Simulation summary

crystal, case, functional, remark, result
yttrium-doped wurtzite Al0.67Sc0.33N (8.33% of cation sites), "(0001)-oriented film at +1% biaxial strain, single Al28Sc16Y4N48 special quasirandom structure, lowest unconstrained polarization-switching path found for 48 formula units", HSE06 on r2SCAN+rVV10 geometries, not checked against measurements, ferroelectric switching barrier 51.7 meV per formula unit
wurtzite GaN with Ca on 25% of the cation sites and Si on 25% of the cation sites, "stress-free, one quasi-random Ga24Ca12Si12N48 cell, uniform polarization reversal through the layered hexagonal structure", LDA, not checked against measurements, "ferroelectric switching barrier 334.4 meV per formula unit; relative energy of the reversed state (initial state = 0, dopants not redistributed) 2.3 meV per formula unit; Psp (half the switching charge along c) 123.4 μC cm⁻²"